DFT results

When monoclinic Ag₃Ca₂BaO₆ (space group No. 12) is calculated with r2SCAN-L, the mean atomic volume is 14.7 Å³ per atom.